Computed values

| Formula | Case | Functional | Remark | Static dielectric constant in the c-plane, strain-clamped | κ_33 (static, fixed strain) |
|---|---|---|---|---|---|
| Zn/Si co-substituted wurtzite GaN with cation-site fractions of 4.17% Zn and 4.17% Si | fully relaxed, single Ga44Zn2Si2N48 SQS | PBEsol | not checked against measurements | 10.20 | 11.26 |
| wurtzite Al0.75Sc0.25N with compensating vacancies on 4.17% of the cation sites and compensating vacancies on 4.17% of the N sites | stress-free, one quasi-random Al34Sc12N46 cell | r2SCAN | - | 9.10 | 14.69 |